Calculated properties

formula; space group; system; method; result
VTe3; P21/m; -; rev-vdW-DF2; "near-Fermi-level density of states (DOS, window half-width ≈ 0.2 eV) 0.547 states/eV per atom; electron spin polarization in an energy window around E_F 28.38 %; largest local magnetic moment (spin contribution) 0.619 Bohr magnetons"
Ba2NbN3; C2/c; neutral Nb vacancy, 24-atom cell; r2SCAN+D3(BJ)-ATM; "total spin moment m_s of the cell 5 Bohr magnetons; largest local magnetic moment (spin contribution) 1.569 Bohr magnetons"